Calculated properties

| crystal | system | functional | result |
|---|---|---|---|
| transition state for the gas-phase protolysis reaction RuCl2(CO)3 + HI → RuClI(CO)3 + HCl | on the singlet potential energy surface | ωB97X-D3(BJ) | breaking ruthenium–chlorine bond distance 2.41 angstrom; Mayer bond order of the breaking Ru–Cl bond 0.74; breaking hydrogen–iodine bond distance 1.68 angstrom; Mayer bond order of the breaking H–I bond 0.78; length of the forming Ru–I bond 2.72 angstrom; MBO of the forming Ru–I bond 0.60 |
| the gas-phase protolysis RuHCl(CO)3 + H2 → RuH2(CO)3 + HCl | - | ωB97X-D3(BJ) | d(Ru-Cl) for the reacting bond of reactant 1 2.33 angstrom; MBO of the reacting Ru–Cl bond in reactant 1 0.82; Hirshfeld charge of Ru in the first reactant 0.27 e; bond length r(H–H) for the reacting bond of reactant 2 0.76 angstrom; Mayer bond order for the H-H bond of the second reactant that undergoes reaction 1.00 |